Simulation summary

gas-phase reaction GeH3(hmds) → GeH3 + hmds, hmds: bis(trimethylsilyl)amido
functional: a collision-limit estimate on ωB97M-V//PBE0-D3(BJ)
remark: not checked against measurements
log10 of an upper bound on the high-pressure rate constant in s⁻¹ (200 °C): -21.0
log10 of an upper bound on the high-pressure rate constant in s⁻¹ (300 °C): -13.9
log10 of an upper bound on the high-pressure rate constant in s⁻¹ (400 °C): -9.0

gas-phase reaction GaH2(CF3) → GaH(CF3) + H
functional: a collision-limit estimate on PBE0-D3(BJ)
remark: not checked against measurements
log10 of an upper bound on the high-pressure rate constant in s⁻¹ (200 °C): -19.0
log10 of an upper bound on the high-pressure rate constant in s⁻¹ (300 °C): -12.8
log10 of an upper bound on the high-pressure rate constant in s⁻¹ (400 °C): -8.4

the gas-phase reaction MgCp2(NH2Me) → MgCp2 + MeNH2
functional: a collision-limit estimate on CCSD(T)//PBE0-D3(BJ)
remark: not checked against measurements; at the collision or kT/h limit
log10 of an upper bound on the high-pressure rate constant in s⁻¹ (300 °C): 13.1

gas-phase reaction ZrH2 → ZrH + H
functional: a collision-limit estimate on r²SCAN-D4//PBE0-D3(BJ)
remark: not checked against measurements; a ground state's spin is unsure; spin-orbit coupling is treated only roughly
log10 of an upper bound on the high-pressure rate constant in s⁻¹ (200 °C): -15.8
log10 of an upper bound on the high-pressure rate constant in s⁻¹ (300 °C): -10.3
log10 of an upper bound on the high-pressure rate constant in s⁻¹ (400 °C): -6.4

gas-phase reaction Pt(CO)2 → Pt(CO) + CO
functional: a collision-limit estimate on PBE0-D3(BJ)
remark: not checked against measurements
log10 of an upper bound on the high-pressure rate constant in s⁻¹ (200 °C): -6.5
log10 of an upper bound on the high-pressure rate constant in s⁻¹ (300 °C): -2.4
log10 of an upper bound on the high-pressure rate constant in s⁻¹ (400 °C): 0.5

gas-phase reaction RhI2 → RhI + I
functional: a collision-limit estimate on CCSD(T)//PBE0-D3(BJ)
remark: not checked against measurements; a ground state's spin is unsure; spin-orbit coupling is treated only roughly; a large T1 diagnostic; the program warned about an electronic state
log10 of an upper bound on the high-pressure rate constant in s⁻¹ (200 °C): -3.9
log10 of an upper bound on the high-pressure rate constant in s⁻¹ (300 °C): -0.4
log10 of an upper bound on the high-pressure rate constant in s⁻¹ (400 °C): 2.1

the gas-phase reaction CuCl(CO) → CuCl + CO
functional: a collision-limit estimate on r²SCAN-D4//PBE0-D3(BJ)
remark: not checked against measurements
log10 of an upper bound on the high-pressure rate constant in s⁻¹ (200 °C): -6.7
log10 of an upper bound on the high-pressure rate constant in s⁻¹ (300 °C): -2.5
log10 of an upper bound on the high-pressure rate constant in s⁻¹ (400 °C): 0.5

gas-phase reaction Bi(NEt2)3 → Bi(NEt2)2 + NEt2
functional: a collision-limit estimate on r²SCAN-D4//PBE0-D3(BJ)
remark: not checked against measurements
log10 of an upper bound on the high-pressure rate constant in s⁻¹ (200 °C): 2.9
log10 of an upper bound on the high-pressure rate constant in s⁻¹ (300 °C): 6.0
log10 of an upper bound on the high-pressure rate constant in s⁻¹ (400 °C): 8.2

gas-phase reaction Mg(mmp)2 → Mg(mmp) + mmp, mmp: 1-methoxy-2-methyl-2-propoxo
functional: a collision-limit estimate on ωB97M(2)//PBE0-D3(BJ)
remark: not checked against measurements
log10 of an upper bound on the high-pressure rate constant in s⁻¹ (200 °C): -31.9
log10 of an upper bound on the high-pressure rate constant in s⁻¹ (300 °C): -22.6
log10 of an upper bound on the high-pressure rate constant in s⁻¹ (400 °C): -16.0

gas-phase reaction [YMe3]2 → 2 YMe3
functional: a collision-limit estimate on PBE0-D3(BJ)
remark: not checked against measurements
log10 of an upper bound on the high-pressure rate constant in s⁻¹ (200 °C): -5.0
log10 of an upper bound on the high-pressure rate constant in s⁻¹ (300 °C): -0.8
log10 of an upper bound on the high-pressure rate constant in s⁻¹ (400 °C): 2.2

gas-phase reaction BMe2F → BMe2 + F
functional: a collision-limit estimate on PBE0-D3(BJ)
remark: not checked against measurements
log10 of an upper bound on the high-pressure rate constant in s⁻¹ (200 °C): -58.3
log10 of an upper bound on the high-pressure rate constant in s⁻¹ (300 °C): -45.0
log10 of an upper bound on the high-pressure rate constant in s⁻¹ (400 °C): -35.7

gas-phase reaction P(CF3)3 → P(CF3)2 + CF3
functional: a collision-limit estimate on PBE0-D3(BJ)
remark: not checked against measurements
log10 of an upper bound on the high-pressure rate constant in s⁻¹ (200 °C): -9.5
log10 of an upper bound on the high-pressure rate constant in s⁻¹ (300 °C): -4.3
log10 of an upper bound on the high-pressure rate constant in s⁻¹ (400 °C): -0.7

gas-phase reaction BMe3(PMe3) → BMe3 + PMe3
functional: a collision-limit estimate on ωB97M(2)//PBE0-D3(BJ)
remark: not checked against measurements
log10 of an upper bound on the high-pressure rate constant in s⁻¹ (200 °C): 11.6
log10 of an upper bound on the high-pressure rate constant in s⁻¹ (300 °C): 12.8

gas-phase reaction [SrF2]2 → 2 SrF2
functional: a collision-limit estimate on ωB97M-V//PBE0-D3(BJ)
remark: not checked against measurements
log10 of an upper bound on the high-pressure rate constant in s⁻¹ (200 °C): -11.8
log10 of an upper bound on the high-pressure rate constant in s⁻¹ (300 °C): -6.6
log10 of an upper bound on the high-pressure rate constant in s⁻¹ (400 °C): -2.9

gas-phase reaction Ge(NMe2)(OH)3 → Ge(NMe2)(OH)2 + OH
functional: a collision-limit estimate on PBE0-D3(BJ)
remark: not checked against measurements
log10 of an upper bound on the high-pressure rate constant in s⁻¹ (200 °C): -27.1
log10 of an upper bound on the high-pressure rate constant in s⁻¹ (300 °C): -19.2
log10 of an upper bound on the high-pressure rate constant in s⁻¹ (400 °C): -13.7

the gas-phase reaction Zn(SMe)2 → Zn(SMe) + SMe
functional: a collision-limit estimate on ωB97M(2)//PBE0-D3(BJ)
remark: not checked against measurements
log10 of an upper bound on the high-pressure rate constant in s⁻¹ (200 °C): -17.0
log10 of an upper bound on the high-pressure rate constant in s⁻¹ (300 °C): -10.7
log10 of an upper bound on the high-pressure rate constant in s⁻¹ (400 °C): -6.3

gas-phase reaction V(NtBu)Et3 → V(NtBu)Et2 + Et
functional: a collision-limit estimate on ωB97M-V//PBE0-D3(BJ)
remark: not checked against measurements
log10 of an upper bound on the high-pressure rate constant in s⁻¹ (200 °C): -3.2
log10 of an upper bound on the high-pressure rate constant in s⁻¹ (300 °C): 0.8
log10 of an upper bound on the high-pressure rate constant in s⁻¹ (400 °C): 3.5

the gas-phase reaction GeH3(OH) → GeH2(OH) + H
functional: a collision-limit estimate on ωB97M-V//PBE0-D3(BJ)
remark: not checked against measurements
log10 of an upper bound on the high-pressure rate constant in s⁻¹ (200 °C): -21.0
log10 of an upper bound on the high-pressure rate constant in s⁻¹ (300 °C): -14.4
log10 of an upper bound on the high-pressure rate constant in s⁻¹ (400 °C): -9.7

gas-phase reaction Ge(Me-amd)2 → Ge(Me-amd) + Me-amd, Me-amd: N,N'-dimethylacetamidinato
functional: a collision-limit estimate on PBE0-D3(BJ)
remark: not checked against measurements
log10 of an upper bound on the high-pressure rate constant in s⁻¹ (200 °C): -10.8
log10 of an upper bound on the high-pressure rate constant in s⁻¹ (300 °C): -5.2
log10 of an upper bound on the high-pressure rate constant in s⁻¹ (400 °C): -1.3

gas-phase reaction CH2Cl2 → CHCl2 + H
functional: a collision-limit estimate on ωB97M-V//PBE0-D3(BJ)
remark: not checked against measurements
log10 of an upper bound on the high-pressure rate constant in s⁻¹ (200 °C): -27.2
log10 of an upper bound on the high-pressure rate constant in s⁻¹ (300 °C): -19.4
log10 of an upper bound on the high-pressure rate constant in s⁻¹ (400 °C): -14.0

gas-phase reaction YCl2(NiPr2) → YCl2 + NiPr2
functional: a collision-limit estimate on CCSD(T)//PBE0-D3(BJ)
remark: not checked against measurements
log10 of an upper bound on the high-pressure rate constant in s⁻¹ (200 °C): -23.5
log10 of an upper bound on the high-pressure rate constant in s⁻¹ (300 °C): -15.9
log10 of an upper bound on the high-pressure rate constant in s⁻¹ (400 °C): -10.6

the gas-phase reaction [RuCp(CO)2]2 → 2 RuCp(CO)2
functional: a collision-limit estimate on ωB97M-V//PBE0-D3(BJ)
remark: not checked against measurements; unsure, as CCSD(T) disagrees
log10 of an upper bound on the high-pressure rate constant in s⁻¹ (200 °C): 0.7
log10 of an upper bound on the high-pressure rate constant in s⁻¹ (300 °C): 4.2
log10 of an upper bound on the high-pressure rate constant in s⁻¹ (400 °C): 6.6

the gas-phase reaction CrCl2 → CrCl + Cl
functional: a collision-limit estimate on r²SCAN-D4//PBE0-D3(BJ)
remark: not checked against measurements
log10 of an upper bound on the high-pressure rate constant in s⁻¹ (200 °C): -25.3
log10 of an upper bound on the high-pressure rate constant in s⁻¹ (300 °C): -18.2
log10 of an upper bound on the high-pressure rate constant in s⁻¹ (400 °C): -13.1

gas-phase reaction MoO2I2 → MoO2I + I
functional: a collision-limit estimate on ωB97M(2)//PBE0-D3(BJ)
remark: not checked against measurements
log10 of an upper bound on the high-pressure rate constant in s⁻¹ (200 °C): -14.5
log10 of an upper bound on the high-pressure rate constant in s⁻¹ (300 °C): -9.0
log10 of an upper bound on the high-pressure rate constant in s⁻¹ (400 °C): -5.1

gas-phase reaction SnH2Me2 → SnHMe2 + H
functional: a collision-limit estimate on ωB97M(2)//PBE0-D3(BJ)
remark: not checked against measurements
log10 of an upper bound on the high-pressure rate constant in s⁻¹ (200 °C): -18.5
log10 of an upper bound on the high-pressure rate constant in s⁻¹ (300 °C): -12.3
log10 of an upper bound on the high-pressure rate constant in s⁻¹ (400 °C): -7.9

gas-phase reaction GaMe3(NHMe2) → GaMe3 + HNMe2
functional: a collision-limit estimate on r²SCAN-D4//PBE0-D3(BJ)
remark: not checked against measurements
log10 of an upper bound on the high-pressure rate constant in s⁻¹ (200 °C): 9.1
log10 of an upper bound on the high-pressure rate constant in s⁻¹ (300 °C): 10.7
log10 of an upper bound on the high-pressure rate constant in s⁻¹ (400 °C): 11.7

gas-phase reaction ReO3Br → ReO3 + Br
functional: a collision-limit estimate on PBE0-D3(BJ)
remark: not checked against measurements
log10 of an upper bound on the high-pressure rate constant in s⁻¹ (200 °C): -21.3
log10 of an upper bound on the high-pressure rate constant in s⁻¹ (300 °C): -14.7
log10 of an upper bound on the high-pressure rate constant in s⁻¹ (400 °C): -10.0

the gas-phase reaction SnH3(NEt2) → SnH2(NEt2) + H
functional: a collision-limit estimate on ωB97M-V//PBE0-D3(BJ)
remark: not checked against measurements
log10 of an upper bound on the high-pressure rate constant in s⁻¹ (200 °C): -16.4
log10 of an upper bound on the high-pressure rate constant in s⁻¹ (300 °C): -10.6
log10 of an upper bound on the high-pressure rate constant in s⁻¹ (400 °C): -6.5

gas-phase reaction PMe2(OMe) → PMe2 + OMe
functional: a collision-limit estimate on PBE0-D3(BJ)
remark: not checked against measurements
log10 of an upper bound on the high-pressure rate constant in s⁻¹ (200 °C): -17.6
log10 of an upper bound on the high-pressure rate constant in s⁻¹ (300 °C): -11.3
log10 of an upper bound on the high-pressure rate constant in s⁻¹ (400 °C): -6.9

gas-phase reaction Zn(NMe2)(OiPr) → Zn(NMe2) + OiPr
functional: a collision-limit estimate on CCSD(T)//PBE0-D3(BJ)
remark: not checked against measurements
log10 of an upper bound on the high-pressure rate constant in s⁻¹ (200 °C): -23.5
log10 of an upper bound on the high-pressure rate constant in s⁻¹ (300 °C): -16.0
log10 of an upper bound on the high-pressure rate constant in s⁻¹ (400 °C): -10.7

the gas-phase reaction Sn(allyl)2 → Sn(allyl) + allyl
functional: a collision-limit estimate on r²SCAN-D4//PBE0-D3(BJ)
remark: not checked against measurements
log10 of an upper bound on the high-pressure rate constant in s⁻¹ (200 °C): 1.7
log10 of an upper bound on the high-pressure rate constant in s⁻¹ (300 °C): 4.7
log10 of an upper bound on the high-pressure rate constant in s⁻¹ (400 °C): 6.8

gas-phase reaction WI3 → WI2 + I
functional: a collision-limit estimate on CCSD(T)//PBE0-D3(BJ)
remark: not checked against measurements
log10 of an upper bound on the high-pressure rate constant in s⁻¹ (200 °C): -15.4
log10 of an upper bound on the high-pressure rate constant in s⁻¹ (300 °C): -9.7
log10 of an upper bound on the high-pressure rate constant in s⁻¹ (400 °C): -5.7